{"compound": "Fe3Pd5", "space_group": "P4/mmm", "system": "(110) surface, 9.6 Å film", "method": "HSE06", "E_vac − E_F [eV]": 4.49}
{"compound": "monoclinic Hf2Zr3Se4Te6", "space_group": "Cm", "system": "two-dimensional (2D) nanosheet, thickness 1 layer", "method": "vdW-DF3-opt2", "E_vac − E_F [eV]": 5.08}
{"compound": "tetragonal CuTiGe", "space_group": "I4/mmm", "system": "(1 0 0) surface, slab thickness = 10.8 Å", "method": "r2SCAN+SOC", "E_vac − E_F [eV]": 4.44}
{"compound": "hexagonal NbCoP", "space_group": "P-62m", "system": "(10-10) surface, slab thickness = 5.2 Å", "method": "HSE06", "E_vac − E_F [eV]": 3.88}
{"compound": "hexagonal ZrAuIn", "space_group": "P6_3mc", "system": "(11-20) surface, slab thickness = 11.4 Å", "method": "TM", "E_vac − E_F [eV]": 4.43}
{"compound": "orthorhombic dihafnium nitride", "space_group": "Pnnm", "system": "(0 1 0) surface, slab thickness = 10.9 Å", "method": "HSE06", "E_vac − E_F [eV]": 3.63}
{"compound": "tetragonal W4Rh5Zn", "space_group": "P4/mmm", "system": "(1 0 1) surface, slab thickness = 10.9 Å", "method": "r2SCAN", "E_vac − E_F [eV]": 4.27}
{"compound": "rhombohedral Ta2W3Mo2", "space_group": "R-3m", "system": "(10-11) surface, slab thickness = 11.4 Å", "method": "r2SCAN", "E_vac − E_F [eV]": 3.90}
{"compound": "trigonal Ru2Co", "space_group": "P-3m1", "system": "(0001) surface, slab thickness = 12.6 Å", "method": "HSE06", "remark": "doubtful", "E_vac − E_F [eV]": 5.29}
{"compound": "tetragonal Y5RuIr4", "space_group": "P4/mmm", "system": "(1 1 0) surface, slab thickness = 9.6 Å", "method": "LDA", "E_vac − E_F [eV]": 3.49}
{"compound": "rhombohedral Ca4RhAg3", "space_group": "R-3m", "system": "(10-10) surface, slab thickness = 4.4 Å", "method": "LDA", "E_vac − E_F [eV]": 1.97}
{"compound": "monoclinic Ta2Mo2C3", "space_group": "C2/m", "system": "(0 1 0) surface, slab thickness = 7.7 Å", "method": "PBEsol", "E_vac − E_F [eV]": 4.05}
{"compound": "cubic Ni3Sb", "space_group": "Pm-3m", "system": "(1 1 1) surface, slab thickness = 6.4 Å", "method": "TM", "E_vac − E_F [eV]": 4.63}
{"compound": "monoclinic Fe2Co3Pt4", "space_group": "C2/m", "system": "(0 0 1) surface, slab thickness = 15.0 Å", "method": "EV93", "E_vac − E_F [eV]": 3.87}
{"compound": "ZrCoSi3", "space_group": "Cmmm", "system": "(100) surface, 7.6 Å film", "method": "r2SCAN", "E_vac − E_F [eV]": 4.56}
{"compound": "orthorhombic AuSnSb", "space_group": "Pbca", "system": "(0 0 1) surface, slab thickness = 13.1 Å", "method": "PBEsol", "E_vac − E_F [eV]": 4.55}
{"compound": "orthorhombic SrMgAu", "space_group": "Pnma", "system": "(0 1 0) surface, slab thickness = 6.7 Å", "method": "r2SCAN", "E_vac − E_F [eV]": 3.06}
{"compound": "monoclinic In2Te", "space_group": "C2/m", "system": "(1 1 0) surface, slab thickness = 12.4 Å", "method": "rMS-RPBEl", "E_vac − E_F [eV]": 4.03}
{"compound": "PdIn2", "system": "(111)-cut slab, ~7 Å thick, outermost In replaced by Al", "method": "HSE06", "E_vac − E_F [eV]": 4.09}
{"compound": "rhombohedral VSnO2", "space_group": "R-3m", "system": "(11-20) surface, slab thickness = 7.6 Å", "method": "HSE06", "remark": "doubtful", "E_vac − E_F [eV]": 3.82}
{"compound": "tetragonal BaNiRuGe2", "space_group": "I-4m2", "system": "(1 0 0) surface, slab thickness = 6.1 Å", "method": "HSE03", "remark": "doubtful", "E_vac − E_F [eV]": 3.32}
{"compound": "TiSi", "space_group": "Cmcm", "system": "(010) surface, 14.0 Å film", "method": "HSE06", "E_vac − E_F [eV]": 3.46}
{"compound": "tetragonal Y3PSb2", "space_group": "I4/mmm", "system": "(1 0 0) surface, slab thickness = 8.4 Å", "method": "PBEsol", "E_vac − E_F [eV]": 3.81}
{"compound": "monoclinic Ag2Al", "space_group": "C2/c", "system": "(0 0 1) surface, slab thickness = 11.5 Å", "method": "r2SCAN", "E_vac − E_F [eV]": 4.66}
{"compound": "TaRh3", "system": "(0001)-cut slab, ~11 Å thick, outermost Rh replaced by Co", "method": "r2SCAN", "E_vac − E_F [eV]": 4.67}
{"compound": "monoclinic Y2CrMoCSi2", "space_group": "Cm", "system": "(0 1 0) surface, slab thickness = 3.7 Å", "method": "r2SCAN", "E_vac − E_F [eV]": 3.63}
{"compound": "monoclinic IrPTe", "space_group": "P2_1/c", "system": "(0 0 1) surface, slab thickness = 6.0 Å", "method": "HSE06", "E_vac − E_F [eV]": 4.83}
{"compound": "IrNi", "space_group": "R-3m", "system": "(10-10) surface, 6.1 Å film", "method": "r2SCAN", "E_vac − E_F [eV]": 5.05}
{"compound": "U2Fe2Sn", "space_group": "P4/mbm", "system": "(100) surface, 10.8 Å film", "method": "HSE06", "E_vac − E_F [eV]": 3.39}
{"compound": "Ti2Rh3Cu", "system": "(10-10)-cut slab, ~7 Å thick ({211} of the parent cubic lattice), outermost Cu replaced by Au", "method": "PBEsol", "E_vac − E_F [eV]": 4.37}
{"compound": "Ca2Fe2Ge2N", "space_group": "C2/m", "system": "(010) surface, 9.8 Å film", "method": "r2SCAN+rVV10", "E_vac − E_F [eV]": 3.87}
{"compound": "BaGa2Al4", "space_group": "Cmmm", "system": "(110) surface, 8.6 Å film", "method": "LDA", "E_vac − E_F [eV]": 4.13}